baddeleyite-type HfO2, complex of an interstitial H atom and a W-on-Hf substitution, charge +1, spin 1, about C1 symmetry, nucleus: W with 7 O at 2.01 to 2.19 Å, part of the defect and with the most spin | DD-PBE0 on HSE06 geometries | N↑ − N↓ in the atom's Voronoi cell 1.518 electrons
4H-SiC, complex of a vanadium-on-Si substitution and a F-on-C substitution, 4H polytype, charge +1, spin 3/2, on the hexagonal site of C and the quasi-cubic site of Si, about C1 symmetry, nucleus: V with 3 C at 2.00 to 2.04 Å and 1 F at 2.05 Å, part of the defect and with the most spin | HSE06 (remark: this charge is never the stable one; a state with opposed spins is lower; the ground state is unsure) | N↑ − N↓ in the atom's Voronoi cell 2.009 electrons | spin-up minus spin-down s occupation in the atom's PAW sphere 0.018 electrons | p contribution to the site's PAW-sphere spin magnetisation 0.018 electrons | d contribution to the site's PAW-sphere spin magnetisation 1.878 electrons